Computed values

* Ti-V-Mo compound Ti2V5Mo4 (space group #12): r²SCAN (remark: metallic, and in good metals electrons carry most of the heat) bulk/shear modulus ratio 4.97, longitudinal sound velocity 5.68 km/s, transverse wave speed cT 2.26 km/s, average elastic wave velocity vm 2.56 km/s, Debye temperature 312 K, minimal lattice thermal conductivity (k_min) 0.95 W/mK
* strontium palladium copper germanide Sr2PdCu4Ge3 (space group #115): r²SCAN (remark: metallic, and in good metals electrons carry most of the heat) bulk/shear modulus ratio 2.49, longitudinal sound velocity 4.37 km/s, transverse wave speed cT 2.23 km/s, average elastic wave velocity vm 2.50 km/s, Debye temperature 283 K, minimal lattice thermal conductivity (k_min) 0.71 W/mK
* Ti-Cu-In compound Ti3Cu4In2 (space group #164): r²SCAN (remark: metallic, and in good metals electrons carry most of the heat) bulk/shear modulus ratio 2.19, longitudinal sound velocity 5.14 km/s, transverse wave speed cT 2.74 km/s, average elastic wave velocity vm 3.06 km/s, Debye temperature 367 K, minimal lattice thermal conductivity (k_min) 0.96 W/mK
* strontium nickel fluoride Sr2Ni3F10 (space group #12): r2SCAN+U bulk/shear modulus ratio 2.74, longitudinal sound velocity 5.10 km/s, transverse wave speed cT 2.53 km/s, average elastic wave velocity vm 2.84 km/s, Debye temperature 365 K, minimal lattice thermal conductivity (k_min) 1.1 W/mK
* magnesium sulfide MgS2 (space group #205): r²SCAN bulk/shear modulus ratio 1.58, longitudinal sound velocity 6.89 km/s, transverse wave speed cT 4.04 km/s, average elastic wave velocity vm 4.48 km/s, Debye temperature 500 K, minimal lattice thermal conductivity (k_min) 1.2 W/mK
* InTe2Se (space group P21/m): r2SCAN+rVV10 (remark: metallic, and in good metals electrons carry most of the heat) bulk/shear modulus ratio 3.01, longitudinal sound velocity 2.88 km/s, transverse wave speed cT 1.38 km/s, average elastic wave velocity vm 1.56 km/s, Debye temperature 149 K, minimal lattice thermal conductivity (k_min) 0.33 W/mK
* La-Ni-Zn compound LaNi4Zn (space group #65): r²SCAN (remark: metallic, and in good metals electrons carry most of the heat) bulk/shear modulus ratio 2.44, longitudinal sound velocity 4.97 km/s, transverse wave speed cT 2.56 km/s, average elastic wave velocity vm 2.87 km/s, Debye temperature 350 K, minimal lattice thermal conductivity (k_min) 0.94 W/mK
* lanthanum yttrium telluride LaYTe2 (space group #160): r2SCAN+rVV10 (remark: metallic, and in good metals electrons carry most of the heat) bulk/shear modulus ratio 1.91, longitudinal sound velocity 4.08 km/s, transverse wave speed cT 2.27 km/s, average elastic wave velocity vm 2.52 km/s, Debye temperature 238 K, minimal lattice thermal conductivity (k_min) 0.48 W/mK
* YCoSiN (space group #129): r²SCAN (remark: metallic, and in good metals electrons carry most of the heat) bulk/shear modulus ratio 2.04, longitudinal sound velocity 6.99 km/s, transverse wave speed cT 3.81 km/s, average elastic wave velocity vm 4.25 km/s, Debye temperature 531 K, minimal lattice thermal conductivity (k_min) 1.4 W/mK
* Pr2Ta2O7Cl2 (space group #12): r²SCAN bulk/shear modulus ratio 2.21, longitudinal sound velocity 5.62 km/s, transverse wave speed cT 2.98 km/s, average elastic wave velocity vm 3.33 km/s, Debye temperature 403 K, minimal lattice thermal conductivity (k_min) 1.1 W/mK
* calcium titanium arsenide CaTiAs2 (space group #166): r²SCAN (remark: metallic, and in good metals electrons carry most of the heat) bulk/shear modulus ratio 1.63, longitudinal sound velocity 5.52 km/s, transverse wave speed cT 3.21 km/s, average elastic wave velocity vm 3.56 km/s, Debye temperature 383 K, minimal lattice thermal conductivity (k_min) 0.87 W/mK
* chromium manganese phosphide Cr3Mn3P2 (space group #5): r²SCAN (remark: metallic, and in good metals electrons carry most of the heat) bulk/shear modulus ratio 1.18, longitudinal sound velocity 5.14 km/s, transverse wave speed cT 3.25 km/s, average elastic wave velocity vm 3.57 km/s, Debye temperature 449 K, minimal lattice thermal conductivity (k_min) 1.2 W/mK